First-principles data

[BEEF-vdW] Ti8C5 (space group R-3m), gallium dopant on a titanium site (3-fold site), 1/16 substitution (remark: doubtful: it includes the strain energy of another functional's geometry): substitutional energy = 1.73 eV
[mTASK] BeCdSSe (space group P3m1), (11-20) slab, 13.3 Å thick film: theoretical Eg (direct) = 3.071 eV
[TM] Hf3Si2 (space group P4/mbm), Lu substituting for Hf (4-fold site), 1 in 24: N(E) within ~0.4 eV of EF = 0.672 states/eV per atom
[sX-LDA] Cs2AgIrCl6 (space group Fm-3m): theoretical band gap = 2.07 eV
[LDA] D019 Fe3Ge (space group P63/mmc), Ni substituting for Fe, 8.33% Ni: N(E) within ~0.4 eV of EF = 1.022 states/eV per atom, spin polarization near the Fermi level = -30.65 %, net spin magnetization integrated over the cell = 22.82 Bohr magnetons, largest atomic spin magnetic moment = 2.103 Bohr magnetons
[r2SCAN] La2NiSn4 (space group Amm2), (010) slab, 11.3 Å thick film: workfunction = 3.65 eV
[r2SCAN] TaMoN (space group R3m): enthalpy of formation = -0.56 eV per atom
[r2SCAN] Zr5Ti3Co2Ag6 (space group I4mm): N(E) within ~0.4 eV of EF = 0.897 states/eV per atom, spin polarization near the Fermi level = 19.42 %, largest atomic spin magnetic moment = 1.428 Bohr magnetons, ΔH_mix relative to Ti4CoAg3 (P4/mmm) and Zr4CoAg3 (P4/mmm) = 2.354 meV per atom
[PBEsol] CrPt5 (space group P4/mmm), (110) slab, 3.8 Å thick film: N(E) within ~0.2 eV of EF = 1.518 states/eV per atom, spin polarization near the Fermi level = 7.73 %, largest atomic spin magnetic moment = 0.621 Bohr magnetons
[r2SCAN+rVV10] CoPtSe4 (space group C2/m): cell volume per atom = 19.2 A^3/atom
[PBEsol] La4SnPbO10 (space group P2/m): polycrystalline longitudinal sound velocity = 5.474 km/s, transverse elastic wave velocity in the polycrystal = 2.845 km/s, Debye temperature from elastic constants = 396.7 K
[PBEsol] Mn4Ir2Rh4Pt2AlGa3 (space group Fmm2): average nearest-neighbor distance around Ga (CN = 14) = 2.781 angstrom
[PBEsol+DMFT] Ni2SnAs (space group Pmmn), (001) surface, 6.5 Å film: largest local d moment surviving at long times in the paramagnet = 0.056 Bohr magnetons, largest instantaneous d-electron local moment = 0.971 Bohr magnetons, quasiparticle mass renormalization = 1.219
[LDA] Y2Sc4Sn3O2 (space group I4/mmm), arsenic dopant on a tin site (8-fold site), 1/9 substitution: N(E) within ~0.4 eV of EF = 0.561 states/eV per atom
[vdW-DF-C09] WV2IrO8 (space group Imm2), (010) slab, 9.9 Å thick film: magnetic moment = 0.19 μB per atom
[r2SCAN+rVV10] CaMnCl6 (space group C2), sheet, 2 monolayers: largest atomic spin magnetic moment = 2.993 Bohr magnetons
[rMS-RPBEl] CaCu4Zn4 (space group I4/m), (100) surface, 8.2 Å film (remark: doubtful: it includes the strain energy of another functional's geometry): surface energy γ = 0.65 J m-2
[r2SCAN] MoAl12 (space group Im-3) (remark: doubtful): N(E) within ~0.4 eV of EF = 0.298 states/eV per atom
[PBEsol] La8Ga6AlTl (space group Fmm2): N(E) within ~0.4 eV of EF = 1.120 states/eV per atom, ΔH_mix relative to La4Ga3Al (Pmm2) and La4Ga3Tl (Pmm2) = 1.301 meV per atom
[HSEsol] Cu3NiTe2Se2 (space group Cmm2): bulk modulus B0 = 21 GPa
[rVV10] Mo3VSe8 (space group Imm2), neutral missing selenium atom (site 4 of 4), simulation box of 24 atoms: N(E) within ~0.4 eV of EF = 0.352 states/eV per atom, spin polarization near the Fermi level = -5.69 %, net spin magnetization integrated over the cell = 1.125 Bohr magnetons, largest atomic spin magnetic moment = 0.711 Bohr magnetons
[r2SCAN] ScZrPSe (space group R3m), neutral interstitial selenium, simulation box of 52 atoms: N(E) within ~0.4 eV of EF = 0.350 states/eV per atom
[r2SCAN] Au4SiGeO6 (space group P1) (remark: doubtful): harmonic average of the effective mass of holes over crystal directions = 1.687 mₑ
[optB88-vdW] ZnSe (space group R3m), (11-20) surface, 4.0 Å film: conduction band minimum below the vacuum level = 3.01 eV; vs experiment: ZnSe (F-43m): electron affinity 4.09 eV (300 K)